First-principles data

With WC, we obtain for face-centered cubic Ag a ⟨vF⟩ of 13.83 10⁵ m/s.

With RPBE, we obtain for LaYSc₂O₆ (P3̄m1) (-1.5% biaxial (0001) strain at constant perpendicular cell length) a calculated bandgap energy of 3.35 eV.

Calculations on SbAlPAs (Pmn2₁) with PBEsol yield a volume per atom of 24.5 Å^3/atom.

Calculations on HfGeO₄ (I4₁/a) with PBEsol (remark: without LO-TO splitting) yield a highest-frequency Γ mode without LO–TO splitting of 770 cm⁻¹.